crystal  symmetry  system  functional  BTE-calculated κ_latt in the direction of easiest heat flow at 300 K (ML interatomic potential) [W m-1 K-1]  lowest directional lattice thermal conductivity at 300 K from the Boltzmann transport equation with a machine-learning interatomic potential [W m-1 K-1]  highest-to-lowest directional ratio of lattice thermal conductivity κl at 300 K obtained by solving the BTE with a machine learning potential (MLP)  κL,avg (300 K, isotopically pure, BTE, MLIP) [W m-1 K-1]  relative coherence contribution to the lattice thermal conductivity at 300 K (BTE, machine-learned potential) [%]  fraction of the scattering of heat-carrying phonons arising from four-phonon (4ph) processes at 300 K in a Boltzmann transport calculation with a machine learning interatomic potential (MLIP) [%]
LaRhTeO₆  P312, no. 149  temperature: 300  Boltzmann equation in PET-MAD, on a structure that the potential relaxed and DFT didn't  6.71  4.93  1.36  6.14  3.01  4.8